formula, space group, system, measured, functional, remark, result
SeTeW, -, "nanosheet, two layers, turned 180°, Se over a hollow", -, LDA, doubtful, electron affinity (EA) 3.42 eV
Bi2Te3, -, nanosheet, -, rSCAN, -, electron affinity (EA) 4.27 eV
CsCl-type BrCs, -, -, "formation enthalpy = -395 kJ/mol, or -2.05 eV/atom (298 K)", PBEsol, -, ΔE_f -1.91 eV per atom
BiSbSnTe4, -, "nanosheet, two layers, parallel, Te over Bi", -, rev-vdW-DF2, doubtful, bilayer E_bind per unit area 0.298 J m-2
SiTe2, -, "nanosheet, two layers, parallel, Te over Si", -, PBE+D3(BJ), -, mean density of states in a window of roughly ±0.2 eV centred on E_F 0.476 states/eV per atom; bilayer E_bind per unit area 0.382 J m-2
AlGaIn2O6, P-3m1, 2 + 2 superlattice, -, SevenNet-l3i5+D3(BJ) (machine-learned potential), -, ΔE_f -2.07 eV per atom
Zn4P2IBr, P3m1, 2 + 2 superlattice, -, LDA, -, ΔE_f -0.41 eV per atom
chalcopyrite As2SnZn, -, -, band gap = 0.7 eV, r²SCAN, -, theoretical E_g 0.33 eV
CGePb4Sn2, P-4m2, 1 + 1 superlattice, -, PET-OMAD-S (machine-learned potential), -, ΔE_f 0.66 eV per atom
AuSb2Sn2, Aea2, 1 + 1 superlattice, -, r2SCAN+rVV10, doubtful, mean density of states in a window of roughly ±0.4 eV centred on E_F 0.460 states/eV per atom
ordered HgS0.75Se0.25, Amm2, -, -, r²SCAN, doubtful: it includes the strain energy of another functional's geometry, ΔE_f -0.20 eV per atom
HgPbSTe, P3m1, -, -, PET-MAD-S 1.6 (machine-learned potential), -, cell volume per atom 35.1 Å³ per atom
CaC2-type BaO2, -, -, -, PBE, -, elastic modulus C33 107.4 GPa; elastic modulus C44 28.60 GPa; polycrystalline Poisson's ratio ν (Hill average) 0.280; polycrystalline longitudinal sound velocity 4.539 km/s; polycrystalline transverse sound velocity 2.509 km/s; θ_D from the mean sound velocity 323.8 K
SSeSi, -, nanosheet, -, PBE+D3(BJ), doubtful, electron affinity (EA) 5.23 eV
NaBiTe2, I41/amd, -, -, AM05, -, cell volume per atom 32.4 Å³ per atom
FeNiPdPt, P4/mmm, 1 + 1 superlattice, -, LDA, -, mean density of states in a window of roughly ±0.4 eV centred on E_F 1.121 states/eV per atom; spin polarization near the Fermi level -53.44 %; largest local spin magnetic moment μ_spin 2.981 μB